Simulation summary

DFT-r2SCAN predicts that CaMg4Zn2 [P4_2/mnm] has an atomic volume of 22 Å³/atom.